Calculated properties

| crystal | case | theory | remark | result |
|---|---|---|---|---|
| AlN(10-10) surface with every topmost Al capped by one NH2 and every topmost N by one H | surface N atom (bonded to H and Al, and to Hf of the adsorbate; accepting an H bond from N; level with the adsorbate-free surface's top heavy atom) beside the adsorbed product of the step N-H* + Hf(NEtMe)4 → N-Hf(NEtMe)3* + HNEtMe, coverage 1.08 × 10¹⁴ cm⁻² | PBEsol ΔSCF on r²SCAN+rVV10 geometries | its lab check passed, but had no case like this; the product may have lower forms | N 1s XPS binding energy referred to the vacuum level of the surface before adsorption and calibrated to a single measured peak 400.17 eV; ΔBE(N 1s) vs. the substrate peak -0.77 eV |
| Si(100)(2×1) with 0.5 ML OH and 0.5 ML H paired on each dimer, with OH confined to one side of the row | N atom (in a molecule with no bond to the surface; bonded to 2 C and Si; accepting an H bond from O) of intact adsorbed SiMe3(NMe2), coverage 0.85 × 10¹⁴ cm⁻² | PBEsol ΔSCF on r²SCAN+rVV10 geometries | its lab check passed, but had no case like this | N 1s XPS binding energy referred to the vacuum level of the surface before adsorption and calibrated to a single measured peak 403.72 eV |
| β-Si3N4(0001) with 6.0 NH2 and 6.0 NH per nm² | surface N atom (bonded to H and Si, and to C of the adsorbate; accepting an H bond from N, donating an H bond to N; level with the adsorbate-free surface's top heavy atom) beside reacted CH2 (turned into CH3 (with H from the slab, on N)), coverage 0.67 per nm² | HSE06 ΔSCF on r²SCAN+rVV10 geometries | its lab check passed, but had no case like this; other products may be lower | N 1s XPS binding energy referred to the vacuum level of the surface before adsorption and calibrated to a single measured peak 401.89 eV; ΔBE(N 1s) vs. the substrate peak 1.45 eV |
| bare W(110) | N atom (bonded to 2 H and N, and to W of the surface; one of 2 alike) of intact adsorbed N2H4, coverage 0.88 per nm² | RPBE ΔSCF on r²SCAN+rVV10 geometries | its lab check passed, but had no case like this | N 1s BE (vs. E_F, one-point calibration to experiment) 401.19 eV |
| a-SiO2 (4.1 OH/nm²) | N atom (in C8H20HfN2; bonded to 2 C and Hf; one of 2 alike) of the adsorbed product of the step O-H* + O-Hf(NEt2)3* → (O)2Hf(NEt2)2* + HNEt2 (earlier: Hf(NEt2)4 binds at O-H and loses NEt2 as HNEt2), coverage 0.69 × 10¹⁴ cm⁻² | PBEsol ΔSCF on r²SCAN+rVV10 geometries | its lab check passed, but had no case like this; one small patch, and a learned potential made the glass; the surface is metastable, as it has a lower form; the product may have lower forms | N 1s XPS binding energy referred to the vacuum level of the surface before adsorption and calibrated to a single measured peak 402.86 eV |
| fluorinated m-HfO2(-111) at a coverage of 18.3 F atoms nm⁻² | N atom (bonded to 2 C, and to Hf of the surface) of intact adsorbed pyridine, coverage 0.76 × 10¹⁴ cm⁻² | r²SCAN ΔSCF on r²SCAN+rVV10 geometries | its lab check passed, but had no case like this; the surface is metastable, as it has a lower form; a bond of the surface opens | N 1s XPS binding energy referred to the vacuum level of the surface before adsorption and calibrated to a single measured peak 406.04 eV |
| hydroxylated β-Ga2O3(010), with 5.8 terminal OH and 5.8 bridging OH per nm² | N atom (in C6H18HfN3; bonded to 2 C and Hf, and to Ga of the surface) of the adsorbed product of the step O-H* + Hf(NMe2)4 → O-Hf(NMe2)3* + HNMe2, coverage 0.73 per nm² | PBEsol ΔSCF on r²SCAN+rVV10 geometries | its lab check passed, but had no case like this; the product may have lower forms | N 1s XPS binding energy referred to the vacuum level of the surface before adsorption and calibrated to a single measured peak 402.83 eV |
| hydroxylated α-Al2O3(0001) termination with 15.3 μ-OH/nm² | N atom (in C6H6N; bonded to H and C, and to 2 Al of the surface; donating 2 H bonds to O) of the adsorbed product of the step OH* + aniline → NHPh* + H2O, coverage 0.73 × 10¹⁴ cm⁻² | r²SCAN ΔSCF on r²SCAN+rVV10 geometries | the product may have lower forms | N 1s XPS binding energy referred to the vacuum level of the surface before adsorption and calibrated to a single measured peak 401.53 eV |
| 0.5 ML O(3-fold hollow)/Mo(110)-(2×1) | N atom (in C2H6N; bonded to 2 C, and to 2 Mo of the surface) of the adsorbed product of the step SiMe3(NMe2) → SiMe3* + NMe2*, coverage 0.89 × 10¹⁴ cm⁻² | r²SCAN ΔSCF on r²SCAN+rVV10 geometries | its lab check passed, but had no case like this; the product may have lower forms | N 1s BE (vs. E_F, one-point calibration to experiment) 398.20 eV |
| hydroxylated monoclinic ZrO2(-111), with 4.5 bridging OH per nm² | N atom (in C12H33HfN4; bonded to 2 C and Hf, and to Zr of the surface) of reacted Hf(NEtMe)4 (turned into C12H33HfN4 (with H from the slab, on O and Zr)), coverage 0.75 per nm² | HSE06 ΔSCF on r²SCAN+rVV10 geometries | its lab check passed, but had no case like this; other products may be lower | N 1s XPS binding energy referred to the vacuum level of the surface before adsorption and calibrated to a single measured peak 402.61 eV |
| monoclinic HfO2(001) slab contacted on both sides by TiN(111) | N atom (bonded to 6 Ti at 2.10 to 2.18 Å; 3.6 Å into the electrode from the electrode's outer plane) in a stack | r²SCAN ΔSCF | atoms' shifts narrowly missed their lab check; one small model of the interface | N 1s BE (vs. E_F, calibrated to one measured line) 397.08 eV; XPS binding-energy shift of N 1s referenced to the average line in the electrode's interior 0.00 eV |
| bare TiN(100) | N atom (in N2; bonded to N, and to Ti of the surface) of reacted N2O (split into N2 (on Ti) and O (on Ti)), coverage 0.86 per nm² | r²SCAN ΔSCF on r²SCAN+rVV10 geometries | its lab check passed, but had no case like this; other products may be lower | N 1s BE (vs. E_F, one-point calibration to experiment) 400.40 eV; ΔBE(N 1s) vs. the substrate peak 3.18 eV; N 1s initial-state shift vs. the substrate line 3.08 eV; final-state contribution to the N 1s core-level shift relative to the substrate peak 0.10 eV |